1. monoclinic ZrO2, substitutional Ge impurity at the Zr site adjacent to a substitutional Ge impurity at the Zr site, charge +1, spin 1/2, about Ci symmetry, nucleus: Zr with 7 O at 2.02 to 2.72 Å, 2.72 Å from the atom with the most spin, mean of 2 alike: DD-PBE0 on HSE06 geometries (remark: the isotropic part is numerically unsure by about 3 MHz; the isotropic part lacks core polarization) isotropic component of the ⁹¹Zr hyperfine tensor 1.09 MHz
2. ordered Hf0.5Zr0.5O2 in Pc, #7, substitutional F impurity at the O site adjacent to a substitutional C impurity at the O site, polar orthorhombic phase, Hf and Zr in alternate (001) planes, charge 0, spin 1/2, on the O site with 1 Hf and 2 Zr at a mean 2.11 Å and the O site with 2 Hf and 2 Zr at a mean 2.19 Å, about C1 symmetry, nucleus: Zr with 6 O at 2.04 to 2.32 Å and 1 C at 2.22 Å, 2.22 Å from the atom with the most spin: HSE (remark: this charge is never the stable one; the isotropic part is numerically unsure by about 3 MHz; the isotropic part lacks core polarization) isotropic component of the ⁹¹Zr hyperfine tensor -36.6 MHz
3. monoclinic HfO2 in P21/c, Zr on Hf's site next to interstitial O, charge +1, spin 1/2, about C1 symmetry, nucleus: Zr with 8 O at 2.10 to 2.29 Å, part of the defect, 2.18 Å from the atom with the most spin: PBEsol on HSE06 geometries (remark: this charge is never the stable one; the isotropic part is numerically unsure by about 3 MHz; the isotropic part lacks core polarization) isotropic component of the ⁹¹Zr hyperfine tensor 7.31 MHz
4. β-Ga2O3, substitutional Zr impurity at the Ga site adjacent to a substitutional Li impurity at the Ga site, charge +1, spin 1, on the Ga site with 4 O at a mean 1.84 Å and the Ga site with 6 O at a mean 2.00 Å, about C1 symmetry, nucleus: Zr with 6 O at 2.03 to 2.17 Å, part of the defect, 4.85 Å from the atom with the most spin: HSE (remark: the isotropic part is numerically unsure by about 3 MHz; the isotropic part lacks core polarization) isotropic component of the ⁹¹Zr hyperfine tensor 0.00 MHz
5. aluminum nitride AlN, substitutional Zr impurity at the Al site adjacent to a substitutional Hf impurity at the Al site, charge +1, spin 1/2, about C1 symmetry, nucleus: Zr with 4 N at 2.04 to 2.10 Å, part of the defect and with the most spin: r2SCAN on HSE06 geometries (remark: hardly checked against measurements for such a metal; much of the isotropic part may be the PAW potential's error; the isotropic part is numerically unsure by about 3 MHz; the orbital term is left out, and may be large; the isotropic part lacks core polarization; in a test radical the isotropic part was over 25% off the all-electron value) isotropic component of the ⁹¹Zr hyperfine tensor -35.3 MHz
6. zircon (ZrSiO4), O vacancy adjacent to a substitutional Y impurity at the Zr site, charge 0, spin 1/2, about Cs symmetry, nucleus: Zr with 8 O at 2.11 to 2.28 Å, 3.66 Å from the atom with the most spin: r2SCAN on HSE06 geometries (remark: this charge is never the stable one; the isotropic part is numerically unsure by about 3 MHz; the isotropic part lacks core polarization; in a test radical the isotropic part was over 25% off the all-electron value) isotropic component of the ⁹¹Zr hyperfine tensor -15.0 MHz
7. α-quartz SiO2 in P3221, Hf on Si's site next to Zr on Si's site, charge +1, spin 1/2, about C1 symmetry, nucleus: Zr with 6 O at 1.90 to 2.82 Å, part of the defect, 2.19 Å from the atom with the most spin: r2SCAN on HSE06 geometries (remark: the isotropic part is numerically unsure by about 3 MHz; the isotropic part lacks core polarization; in a test radical the isotropic part was over 25% off the all-electron value) isotropic component of the ⁹¹Zr hyperfine tensor 17.5 MHz